DFT results

We ran HSE06 on the (Sr<sub>Hf</sub> + C<sub>O</sub>) complex in baddeleyite-type hafnium(IV) oxide (charge -1, spin 1/2, on the O site with 3 Hf at a mean 2.08 Å, about C1 symmetry, nucleus: O with 3 Hf at 2.04 to 2.15 Å, 2.71 Å from the atom with the most spin) and found that its isotropic ¹⁷O hyperfine constant A<sub>iso</sub> is -10.4 MHz, its ¹⁷O anisotropic hfi parameter (A∥ − a)/2 is -4.33 MHz, its spin density integrated over the atom's Voronoi cell is 0.034 electrons, its N<sub>s</sub>↑ − N<sub>s</sub>↓ in the atom's PAW sphere is 0.001 electrons and its p-orbital spin population in the atom's PAW sphere is 0.020 electrons.